Computed values

We ran PBE on NaLiTaNbS6 in R3 (remark: doubtful: the cell and its end members may not have kept one structure) and found that its energy of mixing from Li2TaNbS6 and Na2TaNbS6 in the R3 structure is 10.29 meV/atom.